Computed values

[DFT-r2SCAN] VReSe4 (P-6m2): DOS within ~0.2 eV of E_F = 0.547 states/eV per atom, spin polarization near the Fermi level = 6.64 %, maximum spin magnetic moment on a single atom = 0.854 μ_B